First-principles data

1. N on O's site near the interface of amorphous HfO2 on amorphous InGaZn4O7, 0.8 Å into the amorphous InGaZn4O7 from interface 2, at a site bonded to 1 Hf + 1 In + 2 Zn: hybrid DFT (HSE06) (remark: one site in one model; a metastable level; the glass itself may hold the carrier; includes a wider rearrangement of the stack; not converged with the cell's size; this method missed its lab check; includes rebonding) ε_vert(+1→+2) − E_VBM(a-InGaZn₄O₇) 0.41 eV, E(q = +2, geometry of q = +1) − E(q = +2, relaxed geometry) 1.92 eV, mass-weighted displacement ΔQ between charge states +2 and +1 22.6 amu^½ Å